## YPd2Si2 (No. 139)
PET-OMAD-S (machine-learned potential) results
volume: 16.6 Å³ per atom

## ZrSe2 (No. 225)
DFT-PBE results
remark: doubtful
electronic density of states near the Fermi level (within about 0.2 eV): 0.494 states/eV per atom